Within hybrid DFT (HSE06), ZrMoO₄ (space group I4₁/amd, No. 141) is found to have a computed bandgap energy of 3.14 eV.
Within DFT (r2SCAN), Y3SnN2 (space group P63/mmc) is found to have a density ρ of 6.13 g/cc, an E_hull (compound itself excluded from the hull) of 51 meV/atom, a cohesive energy (E_coh) of 5.74 eV per atom and a N(EF) of 0.20 per eV per atom.
La3Zr5N8 (space group R-3m) was studied in DFT (r2SCAN), where its density ρ equals 7.28 g/cc, its E_hull (compound itself excluded from the hull) equals 71 meV/atom, its cohesive energy (E_coh) equals 6.65 eV per atom and its N(EF) equals 0.24 per eV per atom.
Within HSE06, as a correction to r2SCAN+rVV10, a (112̄0) slab of AgTaWO₆ (space group R3, No. 146) (remark: a learned potential puts a cut that couldn't be used 0.31 J/m² lower) is found to have a HSE06-calculated ionization energy (IE) of 8.61 eV and an E_vac − EC (HSE06) of 5.53 eV.